ZnO (P63mc) with Sb on 1.39% of the Zn sites (5.9×10²⁰ cm⁻³), periodic array of neutral dopants, at the undoped r2SCAN lattice, site symmetry 3m, no spin-orbit coupling by LAK on r²SCAN geometries (remark: not checked against measurements; another form is close in energy, and other methods may prefer it; one dopant per cell can't show mixed charge states) => free-electron-to-donor ratio n/N$_D$ 1
F-43m InAs containing 5.6×10²⁰ cm⁻³ of Te_As defects (3.12% of As sites), without spin-orbit coupling, r2SCAN+rVV10 cell size and shape kept as before doping, periodically spaced neutral dopants by HSE06 on r²SCAN geometries (remark: not checked against measurements) => free-electron-to-donor ratio n/N$_D$ 1, computed band gap E$_g$ of the undoped host 0.381 eV
InGaZnO$_4$ (space group R3m) doped with 3.1×10²¹ cm⁻³ Nb on 25% of the Zn sites, Ga and Zn ordered into separate layers, periodic impurities in the neutral charge state, lattice vectors from r2SCAN before doping, SOC off by LAK on r²SCAN geometries (remark: not checked against measurements; one dopant per cell can't show mixed charge states) => free-electron-to-donor ratio n/N$_D$ 1
selenium-doped P6₃mc GaN with 2.08% substitution on the nitrogen sublattice (9.2×10²⁰ dopant atoms/cm³), without spin-orbit coupling, periodic arrangement of neutral dopant atoms, undoped bulk r2SCAN cell dimensions by TASK on r²SCAN geometries (remark: not checked against measurements) => free-electron-to-donor ratio n/N$_D$ 1
InGaZnO$_4$ (space group R3m) doped with 1.4×10²¹ cm⁻³ Sn on 11.1% of the Ga sites, Ga and Zn ordered into separate layers, periodic impurities in the neutral charge state, lattice vectors from r2SCAN before doping, SOC off by TASK on r²SCAN geometries (remark: not checked against measurements) => free-electron-to-donor ratio n/N$_D$ 1
InGaZnO$_4$ (space group R3m) doped with 3.1×10²¹ cm⁻³ Zr on 25% of the In sites, Ga and Zn ordered into separate layers, periodic impurities in the neutral charge state, lattice vectors from r2SCAN before doping, SOC off by r²SCAN (remark: not checked against measurements) => free-electron-to-donor ratio n/N$_D$ 1
crystalline silicon (Fd-3m) with 3.9×10²⁰ cm⁻³ of arsenic impurities occupying 0.781% of the lattice sites, without spin-orbit coupling, periodic arrangement of neutral dopant atoms, undoped bulk r2SCAN cell dimensions by LAK on r²SCAN geometries (remark: not checked against measurements) => free-electron-to-donor ratio n/N$_D$ 1
Sn-doped InAs (F-43m, 6.25% of In sites substituted, 1.1×10²¹ cm⁻³), without spin-orbit coupling, r2SCAN+rVV10 cell size and shape kept as before doping, periodically spaced neutral dopants by TASK on r²SCAN geometries (remark: not checked against measurements) => free-electron-to-donor ratio n/N$_D$ 1